DFT results

Compound & Symmetry & Case & Theory & Result \\
\hline
BaSrCu4O4 & I-4m2 & - & DFT-PBEsol & longitudinal speed of sound in a polycrystal 4.361 km/s; transverse speed of sound in a polycrystal 2.047 km/s; elastic Debye temperature 276.6 K \\
Zn5S3Te2 & Imm2 & - & DFT-HSE06 & calculated smallest direct gap 1.761 eV; hole mass (harmonic mean over directions) 0.386 m_e \\
B2 InLa & - & - & AM05 & calculated band gap 0.00 eV \\
AcScTeO6 & P312 & - & revTPSS & volume 14.9 Å³/atom \\
hafnium trisulfide (HfS3) & P21/m & uniaxially strained by +1.5% along [010] & r2SCAN+D3(BJ) & energy relative to the unstrained cell 2.202 meV/atom; uniaxial stress, positive in tension 2.287 GPa \\
ordered Ba0.5Ca0.5InAlTe4 & P422 & - & DD-PBE0+SOC & calculated smallest direct gap 1.451 eV \\
MgHg2Zn3S6 & Cm & - & DFT-HSE06 & calculated band gap 2.14 eV \\
NiPtAg2O4 & P2/m & uniaxially strained by -1.5% along [010] & DFT-HSE06 & calculated smallest direct gap 2.178 eV; energy relative to the unstrained cell 2.267 meV/atom; uniaxial stress, positive in tension -3.758 GPa \\